Simulation summary

| crystal | space group | theory | mean Al 2p3/2 binding energy with a core hole [eV] | range of the Al 2p3/2 binding energies over the sites [eV] |
|---|---|---|---|---|
| UAl | No. 51 | r2SCAN, with a core hole | 72.11 | 0.00 |